Calculated properties

r²SCAN predicts that Ge migration by the interstitial mechanism in 3C-SiC [F-43m] (path: the lowest for long-range travel, charge 0) (remark: a rival form or path lies close; not checked against measurements) has an energy barrier to migration with the cell volume changed hydrostatically by -1.5% of 1.822 eV, an energy barrier to migration with the cell volume changed hydrostatically by +1.5% of 2.026 eV, a minimum hopping barrier among orientations at ε_biaxial = -2% in the (001) plane of 1.950 eV, a minimum hopping barrier among orientations at ε_biaxial = +2% in the (001) plane of 2.215 eV, an Em under [110] uniaxial stress at -1% strain (most favourable orientation) of 1.880 eV and an Em under [110] uniaxial stress at +1% strain (most favourable orientation) of 1.950 eV.

rev-vdW-DF2//r²SCAN+rVV10 gives the reaction HF(g) → F(surface) + 1/2 H2(g) on clean Al(110) surface after uptake of 6.7 F atoms/nm² (surface area of 0.90 nm² per cell) (remark: r2SCAN+rVV10 missed its lab check; a rebuilt layer, which a real surface needn't reach) an integral reaction energy at this coverage, averaged from zero coverage of -1.85 eV.